First-principles data

Q: What does BEEF-vdW give for Cd2GeO4 (cadmium orthogermanate) in I4/mmm (constrained to the Pb2GeO4 lattice)?
A: The density of states within about 0.2 eV of the Fermi level is 0.235 states/eV per atom.

Task: estimate the DFT-LDA result for TaSiC2 in P-4m2.
Answer: density of states within about 0.2 eV of the Fermi level 0.529 states/eV per atom and mean Fermi velocity 4.033 10⁵ m/s

Task: estimate the OFR2 result for W2Mn3Co in R-3m (constrained to the Nb2Mn3Co lattice).
Answer: density of states within about 0.2 eV of the Fermi level 1.097 states/eV per atom

Task: estimate the HSE06 hybrid DFT result for Co4Ge in C2/c.
Answer: density of states within about 0.2 eV of the Fermi level 0.190 states/eV per atom, spin polarisation near the Fermi level 11.16 % and largest spin moment on one atom 1.915 μB